Calculated properties

Formula, Symmetry, Case, Theory, Remark, Substitution energy [eV]
zinc-blende SiGe, F-43m, "P substituting for Si, 1 in 16", DFT (PBEsol), -, 0.47
ordered Hf0.25Zr0.5Ti0.25N, #10, "point defect Pb_Zr (site 2 of 2), 1 in 8", DFT (PBE), doubtful: it includes the strain energy of another functional's geometry, 7.48
GaAlN2, Pmc21, "Mg substituting for Al, 1 in 8", DFT (PBE), -, 3.10
Hf2NbN3, #164, "point defect W_Nb, 1 in 4", PET-OMAD-S (machine-learned potential), -, 2.52
GeSb2Se2Te2, #160, "point defect Sn_Sb (site 2 of 2), 1 in 8", rev-vdW-DF2, -, -0.46
Mg5ZnO6, #12, "point defect P_O (next to 4 Mg and 2 Zn), 1 in 12", SevenNet-l3i5 (machine-learned potential), -, 6.11
delta-NbNi3, -, "point defect Ta_Nb, 1 in 8", r2SCAN meta-GGA, doubtful: it includes the strain energy of another functional's geometry, -0.21
AuSn2In2, #5, "point defect Ag_Au (site 1 of 2), 1 in 6", MACE-MPA-0 (machine-learned potential), -, 0.55
ordered ZnS0.5Se0.5, #160, "point defect Bi_S (site 2 of 2), 1 in 8", DFT (PBEsol), -, 3.38
zinc-blende GaN, F-43m, "Ge substituting for Ga, 1 in 27", DFT (PBE), doubtful, 1.74
Hf2ZrTiN4, I4/mmm, "C substituting for N (next to 2 Hf, 2 Ti and 2 Zr), 1 in 16", DFT (PBEsol), -, 1.67
NbW2S6, -, "Cl substituting for S (next to 1 Nb and 2 W) in a sheet, 1 in 30", DFT (PBEsol), -, -0.32
Ga3Al3N5P, P3m1, "Si substituting for Ga (site 2 of 3), 1 in 9", PET-OMat-S (machine-learned potential), -, 0.31
ordered Sn0.25Si0.75O2, #12, "point defect Ge_Si (site 1 of 2), 1 in 9", DFT (PBE), doubtful, 3.03
In3As2Sb, P3m1, "Sn substituting for Sb, 1 in 4", DFT (PBEsol), -, 0.57
PbFCl-type lanthanum oxychloride, -, "point defect F_Cl, 1 in 8", DFT (PBE), -, -1.50
Al2Cu, P-3m1, "Pd substituting for Cu, 1 in 9", DFT (PBEsol), -, -1.40
Mg2SnCdSe4, #123, "point defect Al_Cd, 1 in 4", PET-OMat-S (machine-learned potential), -, -0.13
ordered Sn0.125Ge0.75Si0.125, #156, "point defect Sb_Sn, 1 in 4", DFT (PBEsol), -, 0.44
TaWN2, Pmm2, "As substituting for N (next to 6 Ta), 1 in 12", r²SCAN+D3(BJ), doubtful: it includes the strain energy of another functional's geometry, 5.06
Ba2TiMnO6, #225, "point defect Pb_Ba, 1 in 8", DFT (PBEsol), not the ground state; doubtful, 4.19
ordered Ge0.625Si0.375, #25, "point defect As_Ge (next to 4 Ge), 1 in 20", r2SCAN meta-GGA, -, 0.72
cobalt(II) carbonate (CoCO3), #167, "point defect Ni_Co, 1 in 8", DFT (PBE), -, -0.08
NaCl-type sodium hydride, -, "point defect Al_Na, 1 in 16", PET-OMat-S (machine-learned potential), -, 2.20